## Rh(hfac)(CO)2 adsorbed on Rh(111) precovered with 7.6 H per nm², 1.57 nm² cell, hfac: hexafluoroacetylacetonate
rev-vdW-DF2 results
shortest bond from adsorbate Rh to surface Rh: 2.49 Å
shortest bond from adsorbate C to surface Rh: 1.98 Å
shortest bond from adsorbate O to surface Rh: 2.32 Å
longest Rh-C bond length within the adsorbate: 2.03 Å
longest C-O bond length within the adsorbate: 1.35 Å
longest Rh-O bond length within the adsorbate: 2.16 Å